gas-phase reaction Hf(SMe)4 → Hf(SMe)3 + SMe | PBE0-D3(BJ) | d(Hf-S) to the leaving ligand in the reactant: 2.402 Å | sum of Wiberg-Mayer bond orders to the leaving ligand: 1.06 | reciprocal of the compliance constant of the bond that breaks: 198 N/m | Bader charge of the leaving ligand in the reactant: -0.55 e | ΔE_elec for dissociation into unrelaxed fragments: 418 kJ mol⁻¹